Calculated properties

formula; symmetry; functional; remark; result
C₂H₄LiNaO₅; P1̄, #2; r2SCAN+rVV10; -; "average phonon frequency of the Na atoms 197 cm⁻¹; average phonon frequency of the Li atoms 437 cm⁻¹; average phonon frequency of the H atoms 1640 cm⁻¹; average phonon frequency of the C atoms 901 cm⁻¹; average phonon frequency of the O atoms 442 cm⁻¹"
AlScSr₂S₅; Cmc2₁, #36; DFT-r2SCAN; signs depend on the cell's orientation; "electrooptic constant r42 -1.10 pm/V; electrooptic constant r23 -1.08 pm/V; electrooptic constant r13 0.74 pm/V; electrooptic constant r51 0.70 pm/V; electrooptic constant r33 -0.57 pm/V"
BaRbPO₄; Pnma, #62; DFT-r2SCAN; -; "u_rms(P) along a at 298 K 0.085 Å; rms displacement of P along the b axis at 298 K 0.081 Å; rms thermal displacement of P atoms parallel to c at 298 K 0.081 Å; u_rms(O) along a at 298 K 0.113 Å; rms displacement of O along the b axis at 298 K 0.114 Å; rms thermal displacement of O atoms parallel to c at 298 K 0.108 Å"
WNa₄O₅; P1̄, #2; DFT-r2SCAN; -; "vibrational free energy at 50 K 61 meV/atom; vibrational free energy at 100 K 59 meV/atom; vibrational free energy at 200 K 49 meV/atom; vibrational free energy at 298 K 32 meV/atom; vibrational free energy at 600 K -59 meV/atom; vibrational free energy at 1000 K -236 meV/atom"